{"compound": "Ga2AlN3", "space_group": "P3m1", "system": "+4.5% shear strain between [1-100] and [0001]", "method": "WC", "me* [m_0]": 0.19}
{"compound": "BePbS2", "space_group": "P-6m2, no. 187", "method": "vdW-DF-C09", "me* [m_0]": 1.18}
{"compound": "BrNW", "system": "ultrathin sheet", "method": "MS2", "remark": "doubtful", "work function Φ [eV]": 5.20}
{"compound": "GeO3Zr", "space_group": "Pm-3m, no. 221", "system": "lattice fixed to that of SnZrO3", "method": "RPBE", "compression modulus [GPa]": 122}
{"compound": "InS3Tl", "space_group": "R3m, no. 160", "method": "r2SCAN+rVV10", "remark": "doubtful: the gap is so narrow that the bands may be crossed or inverted", "calculated Eg^dir [eV]": 0.626}
{"compound": "Mo3N4W", "space_group": "P2/m, no. 10", "method": "DFT (PBE)", "density of states within about 0.2 eV of the Fermi energy [states/eV per atom]": 0.437}
{"compound": "ferroelectric LiNbO3", "space_group": "R3c", "method": "DFT (PBE)", "elastic constant C44 [GPa]": 47.72, "Poisson's ratio (Voigt–Reuss–Hill average)": 0.270, "aggregate compressional wave velocity VP [km/s]": 6.317, "vt (polycrystal) [km/s]": 3.546, "Debye temperature from elastic constants [K]": 530.3, "observed": "C44 = 60.2 GPa, Poisson's ratio = 0.261 (trigonal, single crystal, 298 K, Hill average of single-crystal constants, adiabatic, ultrasonic pulse), longitudinal speed of sound = 6.617 km/s (trigonal, single crystal, 293 K, Hill average of single-crystal constants, adiabatic, resonance), transverse speed of sound = 3.777 km/s (trigonal, single crystal, 293 K, Hill average of single-crystal constants, adiabatic, resonance), Debye temperature = 503 K (diffraction, niobium-rich crystal, X-ray Debye-Waller factor)"}
{"compound": "Cd2AsCl", "space_group": "R3m", "method": "PET-OMat-S+D3(BJ) (machine-learned potential)", "remark": "without LO-TO splitting", "highest optical phonon frequency at Γ [cm^-1]": 214}
{"compound": "Al3InP4", "space_group": "P-43m", "system": "-1% uniaxial strain along [001]", "method": "DFT (PBEsol)", "atomic volume [Å3/atom]": 21.5}
{"compound": "ψ-Au3In2", "system": "+2% (0001) biaxial strain", "method": "DFT (PBE)", "density of states within about 0.2 eV of the Fermi energy [states/eV per atom]": 0.297, "ΔE vs. the undeformed cell [meV per atom]": 7.578, "average in-plane stress (σxx + σyy)/2 (tensile > 0) [GPa]": 2.668}
{"compound": "AlGa2As3", "space_group": "P3m1", "method": "HSE06@PBE", "calculated Eg^dir [eV]": 1.534}
{"compound": "Al4GaInN6", "space_group": "Cm, no. 8", "method": "DFT (PBE)", "calculated Eg^dir [eV]": 2.310}
{"compound": "MgHfTa2O8", "space_group": "C2", "system": "-0.5% uniaxial strain along [001]", "method": "DFT (PBE)", "calculated E_gap [eV]": 3.85}
{"compound": "MgSe2Zn", "space_group": "R3m, no. 160", "method": "DFT (LDA)", "atomic volume [Å3/atom]": 23.3}
{"compound": "MoN2W", "space_group": "P3m1, no. 156", "system": "external pressure of 2 GPa", "method": "DFT (PBE)", "density of states within about 0.2 eV of the Fermi energy [states/eV per atom]": 0.334}
{"compound": "HfNbO4", "space_group": "P-4m2, no. 115", "method": "DFT (PBE)", "formation enthalpy [eV per atom]": -2.91}